Simulation summary

When NbCrCN (P3m1, trigonal) (under biaxial strain of +1% in the (11-20) plane) is calculated with PBEsol, the density of states within about 0.2 eV of the Fermi level is 0.217 states/eV per atom, the energy relative to the unstrained cell is 4.085 meV/atom and the mean in-plane stress, positive in tension is 6.996 GPa. We ran AM05 on ordered Ta0.5Nb0.5MoP2 (Amm2, orthorhombic) and found that its density of states within about 0.2 eV of the Fermi level is 0.464 states/eV per atom. We ran GFN1-xTB (tight binding) on Ge3Si2C3 (Pm, monoclinic) (under biaxial strain of +1.6% in the (100) plane) and found that its density of states within about 0.2 eV of the Fermi level is 0.043 states/eV per atom, its energy relative to the unstrained cell is 4.480 meV/atom and its mean in-plane stress, positive in tension is 3.021 GPa. When B2 cobalt monosilicide is calculated with SCAN, the density of states within about 0.2 eV of the Fermi level is 0.321 states/eV per atom, the spin polarisation near the Fermi level is -43.11 % and the largest spin moment on one atom is 0.933 μB. When LiRh3 (Imm2, orthorhombic) (under biaxial strain of +1.6% in the (100) plane) is calculated with RPBE, the density of states within about 0.2 eV of the Fermi level is 0.916 states/eV per atom and the mean Fermi velocity is 3.995 10⁵ m/s. We ran PBEsol on CaNi2Si2 (I4/mmm, tetragonal) (at p = 6 GPa) and found that its density of states within about 0.2 eV of the Fermi level is 0.559 states/eV per atom. When MnCo2Pt3Ni2 (P4mm) is calculated with PBEsol, the density of states within about 0.2 eV of the Fermi level is 1.409 states/eV per atom and the spin polarisation near the Fermi level is -17.89 %. We ran PW91 on PtPdSi2 (P21/m, monoclinic) (-1.5% uniaxial deformation along [100]) and found that its density of states within about 0.2 eV of the Fermi level is 0.235 states/eV per atom. We ran PBE on BiRuO3 (R3c, rhombohedral) (under biaxial strain of +1.6% in the (0001) plane) and found that its density of states within about 0.2 eV of the Fermi level is 0.706 states/eV per atom, its energy relative to the unstrained cell is 5.965 meV/atom and its mean in-plane stress, positive in tension is 5.044 GPa. When HfRuTiN3 (P3m1, trigonal) (in the HfZrTiN3 lattice) is calculated with LDA, the density of states within about 0.2 eV of the Fermi level is 0.576 states/eV per atom. When La3Ag3Si2Ge (P-6) is calculated with LDA (remark: doubtful), the density of states within about 0.2 eV of the Fermi level is 0.174 states/eV per atom. We ran r²SCAN on SnSiGe2 (R3m) (+1.2% uniaxial strain along [0001]) and found that its density of states within about 0.2 eV of the Fermi level is 0.031 states/eV per atom. We ran r²SCAN+SOC on ZnTiIr2 (Fm-3m, cubic) (remark: doubtful) and found that its density of states within about 0.2 eV of the Fermi level is 0.086 states/eV per atom. When SrTiNi2Sb2 (R3m, rhombohedral) is calculated with vdW-DF-cx, the density of states within about 0.2 eV of the Fermi level is 0.253 states/eV per atom. When Li2Ba2Cd3Sn3 (Cm, monoclinic) (-2.25% (100) biaxial strain, out-of-plane dimension fixed) is calculated with PBEsol, the density of states within about 0.2 eV of the Fermi level is 0.462 states/eV per atom. When praseodymium phosphide (Fm-3m, cubic) is calculated with WC, the density of states within about 0.2 eV of the Fermi level is 6.054 states/eV per atom, the mean Fermi velocity is 0.359 10⁵ m/s, the spin polarisation near the Fermi level is 97.97 % and the largest spin moment on one atom is 1.913 μB.